| Compound | Symmetry | Case | Theory | Result |
|---|---|---|---|---|
| In5Ag2Ca | Immm | Cu substituting for Ag, 1 in every 6 substituted | PBEsol | substitution energy 0.15 eV |
| SnAu2In2 | P2_1/m | - | PBEsol | bulk modulus 75 GPa |